Computed values

Calculations on γ-Nb4N3 with SCAN yield a calculated energy gap of 0.00 eV. When Nb4N3 (tetragonal, I4/mmm) is measured, the band gap is 0 eV (a metal, no gap).

With rev-vdW-DF2, we obtain for tetragonal Sn5SeTe4 in I4/mmm, tetragonal a formation enthalpy of -0.36 eV per atom.

Calculations on trigonal TiSn3Se8 (titanium tin selenide) in P-3m1, trigonal with DFT-LDA yield a calculated energy gap of 0.00 eV.

Calculations on rhombohedral LaScBiAlO6 in R3, rhombohedral with HSEsol yield a calculated minimum vertical band gap of 3.665 eV.

Calculations on CuNi3Fe8O16 in C2 with DFT (r2SCAN) yield a net magnetization of 0.04 Bohr magnetons per atom.

Calculations on ZnSiO3 in C2/m (-2.4% biaxial strain in the (010) plane, other dimensions held) with CHGNet 0.3.0 (machine-learned potential) yield a total energy per atom referenced to zero strain of 14.22 meV per atom and an avg. in-plane stress (+ = tension) of -10.27 GPa.

With vdW-DF-cx, we obtain for tetragonal Hf3TiO8 (hafnium titanium oxide) in I-42m, tetragonal an average volume per atom of 10.9 Å³ per atom.

With rigid-ion Morse (force field), we obtain for tetragonal Ba2ZrTiO6 (barium zirconium titanium oxide) in P4/mmm, tetragonal (+1% (110) biaxial strain) an average volume per atom of 14.0 Å³ per atom.